Relaxed structures from a DFT study of interstitial Ga near the interface of amorphous Al2O3 on amorphous InGa3Zn2O8

They can include metastable forms and reference structures, such as a clean host or a free molecule. Learned potentials proposed many of the starting structures, and made any amorphous part.

A periodic cell (Al104Ga61In20O316Zn40, charge +3), relaxed in HSE06:
541
Lattice="11 11 0 -11 11 0 0 0 25.3497" pbc="T T T"
Ga -2.621 14.865 0.142
O 7.851 9.347 0.2
O -3.127 9.367 0.224
Ga -2.663 3.937 0.272
O 0.287 9.888 0.268
O 0.271 20.904 0.266
In 2.529 3.899 0.416
In 2.564 14.906 0.351
O 5.609 7.165 0.629
Zn 7.444 11.264 0.606
O -5.36 7.211 0.744
Zn -3.432 11.321 0.687
Zn -7.408 11.69 0.682
Zn 3.59 11.694 0.671
Ga -1.408 9.078 0.915
Ga -5.433 16.231 0.934
Ga 5.552 16.253 0.92
Ga -1.422 20.087 0.903
Ga 3.454 7.318 0.993
O -2.059 16.434 1.042
Ga 3.417 18.337 0.971
O -2.038 5.492 1.125
O 3.698 16.475 1.087
O 3.706 5.449 1.153
In -0.009 6.197 1.24
O 1.531 7.717 1.191
O -5.159 14.209 1.206
O 5.812 14.177 1.174
In -0.039 17.169 1.182
O 1.498 18.702 1.153
O -1.906 13.761 1.454
O -2.01 2.859 1.616
Zn 0.048 13.87 1.575
O 0.356 1.007 1.732
Zn -0.062 2.891 1.678
O 3.302 10.129 1.739
O 0.41 11.977 1.701
O -7.991 13.318 1.687
O 2.97 13.33 1.659
O -7.727 10.14 1.759
Zn -9.557 9.663 1.868
Zn 1.46 9.703 1.875
O -1.995 10.54 2.119
O 8.984 10.517 2.132
O 6.282 11.346 2.177
O -4.664 11.397 2.198
O 0.763 4.497 2.336
O -1.114 7.796 2.33
O 0.733 15.493 2.33
O -1.13 18.768 2.277
Ga -4.9 13.132 2.632
Ga 6.055 13.092 2.596
Zn -2.719 17.396 2.625
O -7.082 7.822 2.729
O 3.968 7.825 2.745
O -4.995 5.507 2.755
Zn -2.682 6.412 2.763
O -4.978 16.543 2.779
O -3.736 7.997 3.105
O 7.269 7.993 3.091
Ga -0.675 11.388 3.073
Ga 10.297 11.372 3.099
Zn -2.128 14.553 3.126
Ga -5.385 7.296 3.239
Zn -2.324 3.664 3.295
Ga 5.634 7.311 3.349
Ga 3.87 9.921 3.446
In -3.697 10.004 3.437
In 7.304 10.008 3.446
Ga 2.829 13.047 3.445
Ga -7.155 9.903 3.462
Ga -8.148 13.025 3.461
O 0.39 9.851 3.578
O 0.372 20.825 3.564
O 4.659 13.559 3.839
Zn -6.239 15.588 3.829
O 0.977 6.753 3.895
O 7.274 13.428 3.945
O -3.635 13.518 3.932
O -6.304 13.57 3.87
Zn 4.78 15.595 3.875
O 0.982 17.756 3.894
Ga -0.301 19.062 3.911
Ga -0.268 8.097 3.955
Ga 1.287 4.854 4.063
O 2.877 11.389 4.131
Ga 1.243 15.86 4.058
O -2.09 16.182 4.054
O -8.126 11.381 4.168
O -0.968 12.829 4.228
O -0.983 1.81 4.266
O -2.281 5.241 4.298
Zn 2.83 7.164 4.277
Zn 2.839 18.149 4.302
O -5.566 9.785 4.359
O 5.431 9.787 4.392
O 1.782 2.986 4.558
O 1.737 13.958 4.577
O 3.14 5.231 4.656
O 3.104 16.198 4.659
O -2.377 10.675 4.924
O -8.028 8.939 5.015
O 2.951 8.952 4.991
O 8.584 10.662 4.981
O -5.879 7.233 5.084
Zn -9.419 10.324 5.089
Zn 1.596 10.372 5.1
O 5.142 7.266 5.165
Ga -2.658 12.506 5.191
Ga 8.33 12.511 5.204
Ga 5.503 13.49 5.534
Ga -5.485 13.503 5.572
O -4.998 15.312 5.6
O 5.929 15.288 5.585
O -0.983 19.006 5.58
O -0.913 8.052 5.65
Zn -0.27 2.925 5.807
O 0.554 4.727 5.806
Zn -0.173 13.858 5.787
O 0.526 15.715 5.808
In -2.97 15.761 5.835
Ga -6.348 8.876 5.926
Ga 4.58 8.901 5.954
O -4.321 12.209 6.114
In -3.17 4.989 6.198
O 6.677 12.235 6.169
Zn 4.915 5.845 6.362
Zn 4.863 16.886 6.373
O -2.202 2.857 6.478
In 2.456 3.871 6.482
O -2.15 13.827 6.476
In 2.476 14.919 6.482
Zn -0.235 6.343 6.584
Zn -0.235 17.371 6.556
In 9.132 9.545 6.704
In -1.884 9.594 6.664
O 0.577 10.353 6.692
O -6.901 13.516 6.747
O 4.067 13.475 6.72
O 0.567 21.251 6.685
O -6.406 10.459 6.965
O 4.546 10.489 6.996
O -3.874 9.193 7.225
O 7.083 9.204 7.269
Ga 6.32 10.857 7.346
O -1.894 16.707 7.26
O 0.977 2.493 7.388
Ga -4.643 10.85 7.372
O -1.796 5.737 7.463
O 0.991 13.553 7.489
O 1.388 18.008 7.473
O -4.652 6.033 7.62
O 1.274 7.11 7.559
O 3.649 5.13 7.681
O -6.727 8.063 7.727
Zn -9.541 11.6 7.725
O 3.701 16.086 7.727
Ga 0.908 19.712 7.743
O 4.127 8.135 7.752
Ga 0.826 8.817 7.783
Zn 1.472 11.659 7.783
O -4.766 17.145 7.785
O -2.167 11.333 8.021
O 8.879 11.22 8.11
O -0.862 19.569 8.337
Ga -6.551 12.909 8.44
Ga 4.449 12.941 8.424
In 8.032 13.204 8.433
O -0.92 8.976 8.524
In -2.96 13.283 8.52
Ga -7.11 9.793 8.624
Zn 2.994 17.754 8.625
Zn 2.862 6.761 8.677
In 6.047 7.963 8.738
Ga 3.81 9.862 8.664
O 6.11 12.145 8.723
O -4.867 12.178 8.71
Zn -3.087 16.623 8.674
In -4.782 7.826 8.752
O -7.855 11.719 8.814
O -8.928 9.475 8.893
O 1.989 9.584 8.932
O 3.141 11.776 8.89
O -4.079 14.978 8.942
Ga -5.79 15.844 8.906
Ga 5.446 15.835 8.901
O -3.894 3.976 8.994
Ga 0.317 2.745 9.128
Zn -2.24 5.138 9.22
Ga 0.36 13.81 9.232
O 0.286 0.877 9.546
O -1.387 3.205 9.521
O -5.497 9.683 9.602
O -1.347 14.41 9.573
O 5.392 9.696 9.725
Ga -1.387 10.878 9.677
O 0.22 11.937 9.665
O -6.621 14.287 9.657
O 4.495 14.284 9.677
O 1.524 3.933 9.839
Ga 9.612 11.023 9.832
O -6.101 6.296 9.928
O 4.705 6.36 9.909
Ga -1.497 7.891 9.925
O -3.17 18.293 9.921
Ga -1.386 18.865 9.914
O -3.199 7.238 9.959
O 1.605 14.929 10.021
O -0.884 6.225 10.329
Zn -9.07 11.057 10.297
Zn 1.897 11.111 10.378
O -2.736 12 10.501
Zn -4.723 11.22 10.556
Zn 6.253 11.307 10.594
O 8.182 12.028 10.568
O -0.664 17.279 10.57
O 2.177 6.853 10.726
O 2.412 18.059 10.711
Ga 2.973 3.27 10.814
O -1.161 20.454 10.843
Ga 3.145 14.256 10.897
O -1.25 9.464 10.985
Ga -1.5 15.708 10.953
In 0.712 5.337 11.209
O -7.954 9.888 11.294
O 2.904 9.835 11.356
In 1.246 16.514 11.36
O -8.58 12.688 11.515
O 2.469 12.691 11.59
In -1.922 2.57 11.679
Ga 4.132 6.263 11.657
Ga 4.347 17.482 11.697
Zn -3.24 6.268 11.761
Zn 7.22 7.471 11.772
Ga 2.174 8.305 11.913
O -2.978 15.239 11.872
O 3.295 4.606 12.046
In -1.893 13.209 11.983
Ga 2.247 19.471 12.012
O -0.079 3.372 12.12
O -5.64 12.001 12.061
O -0.352 14.777 12.108
O 3.469 15.699 12.069
O -2.824 4.42 12.191
O 5.399 11.868 12.227
O -0.566 0.581 12.323
O 5.961 6.167 12.276
O -4.991 6.912 12.404
Zn -7.298 11.203 12.546
Zn 3.763 11.01 12.623
Ga -0.947 20.734 12.743
Ga 1.021 1.419 12.751
Ga -1.179 9.037 12.811
O 3.574 7.537 12.926
O 0.595 8.256 12.947
O 8.208 8.609 12.877
O -0.549 11.921 12.872
O -7.495 7.566 13.032
O -2.549 7.799 12.964
Ga 1.215 12.356 12.963
Al -4.13 15.87 13.033
O 0.605 19.49 12.99
O 0.646 5.552 13.273
O 0.684 16.765 13.311
Ga -4.787 12.811 13.444
O -5.234 14.587 13.419
Ga -4.304 8.234 13.541
O -8.993 11.004 13.53
O -2.971 12.68 13.645
O 2.119 10.958 13.684
Ga 6.296 12.48 13.739
O 8.21 12.97 13.724
O 6.093 14.411 13.71
Zn 3.937 4.109 13.767
O -4.48 10.015 13.807
Zn 4.324 15.119 13.761
Al -3.191 4.029 13.887
Al 0.113 3.985 13.86
Al 0.183 15.181 13.941
O 1.311 13.826 13.963
O 1.236 2.627 14.073
Al 0.715 6.996 14.224
Al 0.671 18.222 14.298
Ga 7.222 8.972 14.384
O -1.306 9.948 14.395
O 6.563 10.647 14.442
O 9.695 10.186 14.537
O -1.482 4.055 14.636
O -3.618 16.689 14.553
Ga -1.588 11.801 14.669
O -1.391 15.297 14.703
Al 3.8 7.538 14.756
O -3.539 5.561 14.854
Al -7.237 7.564 14.855
O 4.254 5.746 14.953
Ga 9.298 11.984 14.967
O 4.221 16.753 14.974
O -5.183 7.641 15.141
O 5.801 7.776 15.104
O -7.548 9.352 15.135
O -5.473 12.38 15.146
O 2.127 6.801 15.197
O 3.42 9.257 15.202
Al -8.947 10.459 15.179
O -0.85 18.271 15.227
O -0.652 7.254 15.254
Al -4.528 10.829 15.337
Al -1.994 16.859 15.317
O 2.084 17.92 15.268
Al 2.101 10.468 15.373
O 3.269 3.446 15.505
O 5.453 12.558 15.468
O 3.306 14.506 15.488
Al 5.889 5.917 15.64
Al -5.142 5.867 15.701
Al -2.209 6.487 15.699
O 0.949 15.407 15.735
O 0.824 4.296 15.821
O -0.558 12.946 15.788
Al 1.535 13.65 15.784
Al 2.575 16.225 15.795
Al 1.473 2.499 15.851
Al 2.532 5.159 15.863
Al -1.011 8.951 15.858
O -0.442 1.953 16.023
O 8.116 8.607 16.008
O -2.927 11.239 16.007
Al -1.104 20.013 16
O 0.703 20.566 15.998
O -2.652 8.207 16.121
O 0.637 9.673 16.103
O -8.7 11.948 16.076
O 2.236 12.067 16.095
Al 6.38 11.244 16.212
Al -6.204 13.719 16.18
O 8.171 11.441 16.318
Al -1.088 3.69 16.42
Al 4.721 13.877 16.365
Al -1.401 14.422 16.404
O -5.204 15.185 16.407
O -5.216 9.806 16.569
O 5.8 15.257 16.604
Al -4.306 8.258 16.787
Al -6.874 9.366 16.793
O -2.784 3.04 16.941
Al 6.602 8.229 16.902
Al 4.048 9.253 16.887
O 5.681 9.785 16.865
O -3.058 13.771 16.948
O -2.129 16.094 16.899
O -1.896 5.294 16.978
O -6.908 7.644 17.005
O 4.097 7.549 17.109
O -4.223 6.43 17.226
O -4.303 17.406 17.186
Al -3.61 4.552 17.368
Al -3.742 15.372 17.379
O 2.827 10.241 17.538
Al -3.029 12.13 17.536
O 2.603 5.278 17.606
O -8.089 10.177 17.649
O 2.698 16.347 17.562
Al 8.108 12.498 17.716
O -6.626 12.958 17.675
Al 1.164 20.601 17.75
O 1.634 2.584 17.786
O 4.147 13.174 17.836
O 1.484 13.679 17.77
Al 1.105 9.63 17.854
Al -8.254 12.016 17.921
O 6.459 12.031 18.008
Al 2.642 12.092 17.954
O -0.791 20.14 18.048
O -0.548 3.538 18.236
Al 2.89 6.924 18.203
O -0.862 14.39 18.168
Al 2.932 18.004 18.152
O 1.427 18.93 18.223
O 1.485 7.968 18.288
O -0.694 9.121 18.285
Al 1.266 4.342 18.416
O -4.441 11.57 18.401
Al 1.42 15.395 18.372
O -4.035 8.561 18.52
O -1.595 11.802 18.511
O 0.196 16.637 18.542
Al 0.039 1.846 18.551
O 6.966 8.442 18.616
O -10.065 11.201 18.557
O 0.945 11.283 18.597
Al -0.078 12.856 18.582
O 0.236 5.769 18.677
O 9.448 11.971 18.688
Al -1.465 15.972 18.938
Al -0.186 18.361 18.942
Al -1.436 5.108 18.993
Al -3.652 6.864 18.997
Al -3.67 17.721 18.969
O -3.383 4.785 19.11
Al -0.167 7.466 19.051
O -3.485 15.754 19.09
O -1.913 17.774 19.052
O -1.917 6.885 19.18
Al -5.817 12.522 19.232
Al 5.161 12.589 19.208
Al 9.555 10.3 19.336
Al -1.48 10.27 19.415
Al -4.557 10.035 19.476
O 4.654 9.233 19.599
O -6.226 9.333 19.621
Al 6.391 9.731 19.743
O -7.55 11.908 19.667
O 3.393 11.876 19.69
O 3.503 6.714 19.823
O 3.537 17.805 19.773
O 1.97 4.219 20.114
O -4.963 6.421 20.108
O 6.016 6.392 20.146
O 2.048 15.267 20.074
O 0.608 1.886 20.249
O 8.073 10.164 20.218
O -4.981 13.861 20.153
O 6.054 13.864 20.202
O -2.965 10.133 20.29
O 0.543 12.954 20.267
O 5.81 11.392 20.441
Al -9.913 11.134 20.459
Al 1.057 11.195 20.492
Al 6.241 15.666 20.537
Al 4.89 7.732 20.62
Al -6.018 7.823 20.619
O -8.813 9.722 20.587
O 2.094 9.709 20.581
Al 3.771 10.393 20.638
Al -4.819 15.644 20.553
O 0.267 18.445 20.65
O -1.116 4.714 20.705
Al -7.134 10.448 20.691
O -5.27 11.422 20.671
O -1.134 15.662 20.673
O 0.241 7.478 20.777
O -0.496 10.393 20.826
O -0.451 21.296 20.763
Al 3.003 5.444 20.897
Al 3.062 16.527 20.865
Al 1.443 14.051 21.237
Al 1.409 2.992 21.28
O 6.355 8.733 21.347
O 4.437 4.546 21.422
O 4.48 15.614 21.416
O -4.662 8.611 21.546
Al 6.696 12.677 21.514
Al -4.361 12.76 21.492
Al 0.135 16.8 21.548
Al 1.8 19.142 21.522
Al 0.135 5.794 21.588
Al 1.777 8.14 21.571
O -7.317 8.195 21.874
O 3.65 8.219 21.883
Al -3.299 9.56 21.929
Al 7.739 9.655 21.901
O -2.681 13.307 21.935
O 1.893 17.273 21.938
O -3.727 4.894 22.045
O 1.882 6.234 21.989
O 8.36 13.375 21.953
O -3.737 15.831 22.019
Al -2.063 4.218 22.119
Al -2.074 15.142 22.097
O 2.8 13.445 22.242
O -9.903 11.403 22.261
O 1.105 11.423 22.282
O -8.225 13.417 22.287
O 0.515 3.959 22.411
O 3.999 10.923 22.421
O 0.57 15.029 22.366
O -7.015 10.898 22.509
Al -0.283 10.183 22.61
Al 4.259 14.36 22.638
Al -0.281 21.207 22.586
O -1.803 9.026 22.728
O 7.078 11.127 22.721
Al -6.78 14.34 22.688
O -1.815 20.098 22.738
O 5.718 13.399 22.84
O -1.123 17.03 22.77
O -1.13 5.933 22.869
O -3.806 11.095 22.864
O -5.3 13.403 22.86
Al 2.588 11.822 23.023
O 0.887 19.833 23.02
O 0.91 8.842 23.063
Al -8.439 11.791 23.053
O 5.113 6.432 23.288
Al -4.355 5.792 23.438
Al -2.459 12.368 23.446
Al -4.339 16.757 23.406
O -5.922 6.42 23.471
Al -6.71 7.942 23.479
Al 4.272 7.908 23.477
Al -5.54 10.825 23.532
Al 5.443 10.815 23.472
Al -1.658 18.481 23.519
Al -1.661 7.446 23.561
Al 8.775 12.748 23.568
O -1.666 3.588 23.943
O -0.97 11.469 23.873
O 10.075 11.566 23.892
O -1.649 14.695 23.862
O -3.343 7.129 24.02
O 5.488 9.132 24.041
Al 0.108 14.957 24.021
O -3.346 18.128 23.954
Al 0.105 3.99 24.078
O -5.52 9.155 24.126
O -6.876 14.487 24.439
O 4.145 14.466 24.398
O 2.972 8.007 24.645
O -8.038 8.062 24.632
O 2.188 11.519 24.675
O -8.844 11.551 24.707
Al 5.776 13.554 24.748
O -4.276 4.614 24.824
Al 1.14 8.389 24.793
O -3.417 12.926 24.84
Al -5.229 13.589 24.776
O -4.305 15.581 24.787
Al 1.121 19.404 24.761
O 5.192 11.82 24.903
O -5.815 11.862 24.931
O 7.58 12.918 24.867
O 0.98 5.177 25.011
O -0.646 7.695 24.995
Al 6.654 8.185 24.998
O 0.625 13.575 24.996
O 0.974 16.131 24.99
O -0.663 18.713 24.967
O 0.605 2.629 25.093
Al -4.342 8.204 25.056
Al 0.46 0.768 25.235
Al 0.473 11.735 25.184
